Computed values

Within r²SCAN+rVV10, indium aluminum iodide (InAlI4) (space group P2_1/m, No. 11) is found to have an elastic constant (C44) of 3.8 GPa, an elastic constant (C55) of 4.8 GPa, an elastic constant (C66) of 4.4 GPa, an elastic constant (C15) of 0.5 GPa, an elastic constant (C25) of 0.4 GPa and an elastic constant (C35) of -0.4 GPa.

Within r2SCAN meta-GGA, Cu2InSe2S (space group Cc) is found to have an elastic constant (C44) of 18.4 GPa, an elastic constant (C55) of 19.3 GPa, an elastic constant (C66) of 26.7 GPa, an elastic constant (C15) of 9.1 GPa, an elastic constant (C25) of -9.7 GPa and an elastic constant (C35) of -1.0 GPa.

palladium(II) fluoride (space group P2_1/c, No. 14) was studied in r²SCAN+rVV10, where its elastic constant (C46) equals -0.1 GPa.

Within r2SCAN meta-GGA, Y4C2Te (space group Cmcm, No. 63) is found to have an elastic constant (C11) of 190 GPa, an elastic constant (C12) of 49.6 GPa, an elastic constant (C13) of 49.1 GPa, an elastic constant (C22) of 142 GPa, an elastic constant (C23) of 65.6 GPa and an elastic constant (C33) of 147 GPa.